DFT results

We ran MS2 on Au2BiSn in P-6m2 (remark: doubtful) and found that its average Fermi velocity is 7.914 10⁵ m/s.
We ran LDA on ω-titanium and found that its average Fermi velocity is 2.465 10⁵ m/s.
We ran AM05 on the Ag-Sn compound AgSn3 in P-3m1 (cell parameters taken from AgIn3) (remark: doubtful) and found that its average Fermi velocity is 9.635 10⁵ m/s.
We ran PBEsol+SOC on hcp lanthanum in P6_3/mmc (under biaxial strain of -0.75% in the (10-10) plane) (remark: doubtful) and found that its average Fermi velocity is 2.868 10⁵ m/s.
When Ag in Fm-3m is calculated with PBE, the average Fermi velocity is 14.19 10⁵ m/s, the unscreened plasma energy averaged over polarisation directions is 9.236 eV and the directionally averaged resistivity–mean free path product is 8.341 10⁻¹⁶ Ω m². In experiments on it, the plasma energy is 9 eV (approximate, Drude plasma energy).
When L12 PdCu3 in Pm-3m (under biaxial strain of +0.8% in the (001) plane) is calculated with r2SCAN (remark: doubtful), the average Fermi velocity is 7.348 10⁵ m/s.
When alpha-magnesium (+4.5% equibiaxial strain in (10-10), other strain components zero) is calculated with PBE+rVV10L (remark: doubtful), the average Fermi velocity is 9.627 10⁵ m/s and the E(ε) − E(0) is 19.46 meV per atom.
We ran LDA on L12 trinickel silicide and found that its average Fermi velocity is 1.696 10⁵ m/s.
When L12 ScGa3 in Pm-3m is calculated with PBE (remark: doubtful), the average Fermi velocity is 6.424 10⁵ m/s.
When CsCl-type PdMg is calculated with r2SCAN (remark: doubtful), the average Fermi velocity is 6.839 10⁵ m/s.
We ran LDA on CsCl-type IrAl (at p = 10 GPa) and found that its average Fermi velocity is 4.829 10⁵ m/s.
When hcp zinc (at p = 12 GPa) is calculated with PBEsol (remark: doubtful), the average Fermi velocity is 14.12 10⁵ m/s.
We ran PBEsol on L10 AuCu in P4/mmm (remark: doubtful) and found that its average Fermi velocity is 9.928 10⁵ m/s.
When the Nb-Ir compound NbIr in Pmma (cell parameters taken from WIr) is calculated with PBEsol+SOC (remark: doubtful), the average Fermi velocity is 4.307 10⁵ m/s.
When the Au-Cu-In compound AuCu2In in P3m1 is calculated with r2SCAN (remark: doubtful), the average Fermi velocity is 9.068 10⁵ m/s.
When YAg2Sn in Fm-3m (on the lattice of YPd2Sn) is calculated with LDA (remark: doubtful), the average Fermi velocity is 8.512 10⁵ m/s.
When lanthanum aluminum silicide (LaAlSi) in P-6m2 (cell parameters taken from SrAlSi) is calculated with PW91, the average Fermi velocity is 4.191 10⁵ m/s.
We ran r2SCAN on AuCuAl2 in P3m1 and found that its average Fermi velocity is 8.905 10⁵ m/s, its isotropic shear modulus μ (Hill approximation) is 28.46 GPa, its Hill Young's modulus EH is 79.07 GPa, its C11 is 145.8 GPa, its C12 is 99.73 GPa and its C13 is 92.45 GPa.
When the Sc-In compound ScIn3 in Pm-3m (cell parameters taken from LaIn3) is calculated with LDA, the average Fermi velocity is 6.050 10⁵ m/s.
We ran LDA on the Ti-Os compound TiOs in Pm-3m (cell parameters taken from HfOs) (remark: doubtful) and found that its average Fermi velocity is 5.249 10⁵ m/s.
When ordered Ta0.5Nb0.5P in P4/mmm is calculated with LDA (remark: doubtful), the average Fermi velocity is 6.207 10⁵ m/s.
We ran PBEsol on L12 AuCu3 in Pm-3m (at 4 GPa) (remark: doubtful) and found that its average Fermi velocity is 8.276 10⁵ m/s.
When AuCu3-type MgPd3 is calculated with PBEsol (remark: doubtful), the average Fermi velocity is 3.556 10⁵ m/s.
We ran PBEsol on CsCl-type LiAg in Pm-3m (remark: doubtful) and found that its average Fermi velocity is 9.963 10⁵ m/s.